Calculated properties

DD-r2SCAN predicts that Se on Si's site next to Te on Si's site in diamond cubic Si (Fd-3m) (net spin 1 μB at charge +1 and 0 μB at charge 0) (remark: depends on the cell's size) has an offset ΔQ of the potential energy curve minima for charge states +1 and 0 of 0.69 amu^½ Å and a maximum displacement of any atom between the q = +1 and q = 0 geometries of 0.05 angstrom.
DD-r2SCAN predicts that the Sc_{Si}-v_{C} complex in 4H-silicon carbide (on the hexagonal site of C and the quasi-cubic site of Si, net spin 1 μB at charge 0 and 0 μB at charge -1) (remark: the spin is unsure) has an offset ΔQ of the potential energy curve minima for charge states 0 and -1 of 1.16 amu^½ Å and a maximum displacement of any atom between the q = 0 and q = -1 geometries of 0.10 angstrom.
DD-r2SCAN gives a vacancy of O next to a vacancy of Zr in HfZrO4 (Pc) (on the O site with 2 Hf + 1 Zr neighbours at a mean 2.11 Å, net spin 1 μB at charge +1 and 0 μB at charge 0, in a metastable form at charge 0) an offset ΔQ of the potential energy curve minima for charge states +1 and 0 of 2.90 amu^½ Å and a maximum displacement of any atom between the q = +1 and q = 0 geometries of 0.27 angstrom.